According to r²SCAN (VASP), an oxygen adlayer on an Ir(111) slab at -4.5% strain with the second metal layer replaced by Os has an energy of adsorption of oxygen at 1/4 ML surface coverage of -1.26 eV, an incremental adsorption energy of O from 1/4 to 1/2 ML coverage of -0.693 eV, a work function at 1/4 ML relative to the clean surface of 0.60 eV and an ω_⊥ of adsorbed O at θ = 1/4 ML of 534 cm⁻¹.
At the PET-MAD (a learned potential) level, oxygen chemisorbed on a one-atom-thick lithium overlayer on the (0001) face of ruthenium shows an energy of adsorption of oxygen at 1/4 ML surface coverage of -5.61 eV, an incremental adsorption energy of O from 1/4 to 1/2 ML coverage of -3.10 eV, a differential E_ad of O (θ from 1/2 to 1 ML) of -3.89 eV and an ω_⊥ of adsorbed O at θ = 1/4 ML of 530 cm⁻¹.
According to r²SCAN (VASP), oxygen chemisorbed on a one-atom-thick palladium overlayer on the (111) face of platinum has an energy of adsorption of oxygen at 1/4 ML surface coverage of -1.43 eV, an incremental adsorption energy of O from 1/4 to 1/2 ML coverage of -0.939 eV, a differential E_ad of O (θ from 1/2 to 1 ML) of 0.352 eV and a work function at 1/4 ML relative to the clean surface of 0.57 eV.
At the the mean of r²SCAN and BEEF-vdW level, oxygen on Re(0001) shows an energy of adsorption of oxygen at 1/4 ML surface coverage of -3.56 eV, an incremental adsorption energy of O from 1/4 to 1/2 ML coverage of -3.42 eV, a differential E_ad of O (θ from 1/2 to 1 ML) of -2.99 eV, a work function at 1/4 ML relative to the clean surface of 0.15 eV, an ω_⊥ of adsorbed O at θ = 1/4 ML of 538 cm⁻¹ and an energy change on swapping the surface and subsurface layers under oxygen of 0.00 eV atom⁻¹.